Computed values

r²SCAN gives the neutral platinum self-interstitial in rhombohedral Pt3Ag3Te8 (R-3m, No. 166) (28-atom cell) a density of states within about 0.4 eV of the Fermi energy of 0.463 states/eV per atom.